Relaxed structures from a DFT study of the aqueous cleavage of the Si-N bond of Si(NHSiH3)(OH)2-NHSiH3 (a cluster model of silicon nitride) by OH⁻ with N(CH3)4⁺; 3 further explicit waters, its parts already together

They can include metastable forms and fragments. Learned potentials proposed many of the starting structures.

The reactants' complex (4 C, 29 H, 3 N, 6 O and 3 Si atoms, singlet), relaxed in B3LYP-D4 in a continuum of water:
45
pbc="F F F"
O -1.789 0.339 1.452
Si -1.331 -1.079 0.722
O 0.136 -1.55 1.158
N -1.393 -0.927 -1.01
Si -2.57 -0.182 -2.022
N -2.607 -2.188 1.115
Si -3.267 -3.412 0.099
O 1.647 -0.351 2.898
C 0.219 2.674 -0.754
N 1.578 2.163 -1.128
C 2.134 1.353 0.005
C 2.487 3.319 -1.413
C 1.468 1.301 -2.349
O 1.859 -2.236 -0.74
O 0.087 1.861 2.8
O 0.311 -3.943 2.301
H 2.066 -1.419 -1.216
H 1.054 -0.84 2.236
H -0.55 -1.255 -1.482
H -3.786 0.079 -1.214
H -2.93 -1.049 -3.176
H -2.112 1.115 -2.594
H -2.932 -2.193 2.082
H -2.218 -4.246 -0.547
H -4.108 -2.868 -1.003
H -4.124 -4.297 0.931
H 1.591 -0.862 3.719
H -0.427 1.816 -0.538
H -0.179 3.252 -1.596
H 0.319 3.307 0.135
H 1.448 0.524 0.21
H 2.221 1.999 0.885
H 3.118 0.971 -0.291
H 2.554 3.94 -0.512
H 2.067 3.896 -2.245
H 3.475 2.926 -1.681
H 1.048 1.903 -3.164
H 2.47 0.942 -2.613
H 0.81 0.457 -2.118
H 1.209 -1.955 -0.029
H 0.712 1.103 2.945
H -0.588 -4.298 2.337
H -0.289 2.049 3.673
H 0.21 -3.046 1.863
H -1.098 0.904 1.869

The products' complex (4 C, 29 H, 3 N, 6 O and 3 Si atoms, singlet), relaxed in B3LYP-D4 in a continuum of water:
45
pbc="F F F"
O -0.726 0.965 1.336
Si -0.057 -0.126 2.285
O -1.144 -0.961 3.228
N 0.858 -1.258 1.332
Si 1.657 -2.71 1.789
N 2.969 1.833 2.042
Si 3.898 0.734 1.065
O -3.255 0.906 0.818
C -1.552 1.266 -2.542
N -0.862 -0.064 -2.587
C -1.016 -0.661 -3.953
C -1.474 -0.98 -1.568
C 0.595 0.122 -2.286
O 0.646 2.979 0.383
O -3.319 -1.686 1.645
O 0.942 0.496 3.455
H -2.259 0.966 1.033
H -1.924 -1.308 2.738
H 0.839 -1.074 0.331
H 2.799 -2.975 0.875
H 0.786 -3.921 1.748
H 2.159 -2.589 3.181
H 3.491 2.405 2.709
H 5.204 1.304 0.629
H 4.195 -0.502 1.83
H 3.101 0.406 -0.138
H 2.32 2.432 1.517
H -2.615 1.114 -2.761
H -1.095 1.921 -3.294
H -1.426 1.689 -1.539
H -0.568 0.021 -4.685
H -0.501 -1.63 -3.969
H -2.085 -0.793 -4.157
H -0.959 -1.946 -1.618
H -1.347 -0.528 -0.579
H -2.537 -1.099 -1.804
H 1.084 -0.859 -2.304
H 1.027 0.78 -3.048
H 0.69 0.575 -1.293
H 0.123 2.185 0.728
H 0.875 2.749 -0.529
H -3.433 -0.752 1.326
H -4.133 -1.892 2.129
H -3.69 1.499 1.448
H 1.721 0.967 3.053

An intermediate (4 C, 29 H, 3 N, 6 O and 3 Si atoms, singlet), relaxed in B3LYP-D4 in a continuum of water:
45
pbc="F F F"
O -1.583 2.936 -0.452
Si -0.989 1.363 -0.08
O -1.717 1.51 1.541
N -2.009 -0.028 -0.372
Si -3.246 -0.62 0.664
N 0.607 1.225 0.666
Si 0.811 0.901 2.352
O 1.657 3.937 0.53
C 1.68 -1.823 -1.265
N 0.967 -2.98 -0.634
C -0.156 -3.42 -1.523
C 0.415 -2.559 0.695
C 1.925 -4.116 -0.44
O -0.868 5.085 1.046
O 1.504 3.291 -2.256
O -0.21 1.234 -1.697
H -1.307 3.232 -1.331
H -1.953 2.411 1.797
H -1.859 -0.552 -1.231
H -3.87 -1.779 -0.044
H -2.776 -1.145 1.975
H -4.346 0.342 0.939
H 1.353 0.879 0.064
H 0.064 -0.263 2.892
H 2.259 0.577 2.533
H 0.535 2.074 3.218
H 1.321 3.011 0.611
H 0.965 -1.004 -1.404
H 2.086 -2.149 -2.229
H 2.49 -1.509 -0.596
H 0.263 -3.721 -2.491
H -0.848 -2.581 -1.651
H -0.667 -4.266 -1.047
H 1.251 -2.255 1.336
H -0.27 -1.72 0.534
H -0.115 -3.411 1.137
H 1.388 -4.949 0.027
H 2.741 -3.775 0.209
H 2.316 -4.413 -1.421
H -1.212 4.297 0.55
H -1.143 4.943 1.964
H 0.889 2.529 -2.101
H 1.631 3.657 -1.356
H 0.868 4.474 0.761
H -0.842 1.129 -2.421

An intermediate (4 C, 29 H, 3 N, 6 O and 3 Si atoms, singlet), relaxed in B3LYP-D4 in a continuum of water:
45
pbc="F F F"
O -3.923 0.179 -2.244
Si -2.643 0.656 -1.176
O -3.266 -0.049 0.178
N -1.402 -0.178 -2.08
Si -1.673 -0.924 -3.619
N -1.046 1.437 0.035
Si -0.211 2.883 -0.581
O -1.752 -0.973 2.072
C 4.218 -0.127 0.968
N 2.821 -0.667 0.905
C 2.834 -2.128 1.245
C 1.958 0.065 1.889
C 2.277 -0.483 -0.48
O -1.619 1.448 3.006
O -2.91 2.297 -1.432
O -0.864 -2.406 0.006
H -4.372 -0.633 -1.974
H -2.667 -0.379 0.935
H -0.42 0.006 -1.883
H -2.182 -0.008 -4.673
H -0.347 -1.425 -4.077
H -2.588 -2.09 -3.544
H -0.389 0.673 0.217
H -0.018 2.761 -2.041
H -0.995 4.082 -0.225
H 1.125 2.974 0.062
H -2.293 -1.544 2.636
H 4.834 -0.668 0.241
H 4.603 -0.276 1.983
H 4.188 0.942 0.723
H 3.23 -2.245 2.261
H 3.475 -2.647 0.522
H 1.808 -2.506 1.187
H 1.945 1.126 1.618
H 2.383 -0.07 2.89
H 0.946 -0.353 1.845
H 2.288 0.587 -0.717
H 1.254 -0.872 -0.506
H 2.915 -1.035 -1.181
H -1.441 1.639 0.967
H -1.691 0.474 2.709
H -3.649 2.462 -2.034
H -2.513 1.694 3.283
H -1.172 -1.898 0.817
H -1.052 -1.798 -0.733
